Formula & Method & Remark & Separation work [J m-2] \\
\hline
TiSi$_{2}$(010) [Cmcm] on top of GeAsSe(001) & r2SCAN+rVV10 & this method failed a lab check: work of separation & 1.66 \\